Compound; Symmetry; System; Theory; Result
orthorhombic Sc3Mg2Ir; Cmmm; 193Ir Mössbauer spectrum; r2SCAN meta-GGA; "Ir quadrupole splitting 1.04 mm/s; Ir-site V_zz 6.71 ×10²¹ V/m²; (V_xx − V_yy)/V_zz at the Ir site 0.18"
monoclinic BaAuSb3; P2_1/m; 197Au Mössbauer spectrum; r2SCAN+rVV10; "Au quadrupole splitting -0.90 mm/s; Au-site V_zz -8.20 ×10²¹ V/m²; (V_xx − V_yy)/V_zz at the Au site 0.48"
Hf2AuB2; Cmmm; 197Au Mössbauer spectrum; r2SCAN meta-GGA; "Au quadrupole splitting -0.59 mm/s; Au-site V_zz -5.57 ×10²¹ V/m²; (V_xx − V_yy)/V_zz at the Au site 0.02"
Hf2AuSi2; P4/mbm; 197Au Mössbauer spectrum; r2SCAN meta-GGA; "Au quadrupole splitting -0.66 mm/s; Au-site V_zz -6.20 ×10²¹ V/m²; (V_xx − V_yy)/V_zz at the Au site 0.00"
Li3IrF7; Cm; 193Ir Mössbauer spectrum; r2SCAN meta-GGA; "Ir quadrupole splitting -6.86 mm/s; Ir-site V_zz -44.3 ×10²¹ V/m²; (V_xx − V_yy)/V_zz at the Ir site 0.18"
LaAu2ZnAl2; P-3m1; 197Au Mössbauer spectrum; r2SCAN meta-GGA; "Au quadrupole splitting 0.87 mm/s; Au-site V_zz 8.21 ×10²¹ V/m²; (V_xx − V_yy)/V_zz at the Au site 0.00"
monoclinic Sc5Ir2; C2/c; 193Ir Mössbauer spectrum; r2SCAN meta-GGA; "Ir quadrupole splitting 3.53 mm/s; Ir-site V_zz 21.4 ×10²¹ V/m²; (V_xx − V_yy)/V_zz at the Ir site 0.66"
orthorhombic NbCoRhIr; Pmmm; 193Ir Mössbauer spectrum; r2SCAN meta-GGA; "Ir quadrupole splitting 1.81 mm/s; Ir-site V_zz 11.5 ×10²¹ V/m²; (V_xx − V_yy)/V_zz at the Ir site 0.33"
cubic IrGa; P2_13; 193Ir Mössbauer spectrum; r2SCAN meta-GGA; "Ir quadrupole splitting 2.25 mm/s; Ir-site V_zz 14.6 ×10²¹ V/m²; (V_xx − V_yy)/V_zz at the Ir site 0.00"
orthorhombic YMg5Ir; Cmcm; 193Ir Mössbauer spectrum; r2SCAN meta-GGA; "Ir quadrupole splitting 1.88 mm/s; Ir-site V_zz 10.6 ×10²¹ V/m²; (V_xx − V_yy)/V_zz at the Ir site 0.99"
PtAu2Sn2Ge2; C2/m; 197Au Mössbauer spectrum; r2SCAN meta-GGA; "Au quadrupole splitting 0.88 mm/s; Au-site V_zz 8.23 ×10²¹ V/m²; (V_xx − V_yy)/V_zz at the Au site 0.13"
hexagonal TiRhIr; P6_3/mmc; 193Ir Mössbauer spectrum; r2SCAN meta-GGA; "Ir quadrupole splitting -0.88 mm/s; Ir-site V_zz -5.68 ×10²¹ V/m²; (V_xx − V_yy)/V_zz at the Ir site 0.00"